Computed values

compound & symmetry & case & method & result \\
\hline
HfZrBr$_8$ & P2, No. 3 & - & PET-OMAD-S+D3(BJ) (machine-learned potential) & shear modulus (VRH average) 8.80 GPa; E$_{VRH}$ 22.10 GPa; highest zone-center phonon frequency of the computed cell 282.7 cm-1 \\
FeGa & Pm-3m & (110) surface, 10.2 Å film & DFT-r2SCAN & net spin moment 1.2 Bohr magnetons per atom \\